Crystal	Symmetry	Theory	ΔHf [eV/atom]
CdGeSe2	P4/mmm	vdW-DF2	-0.44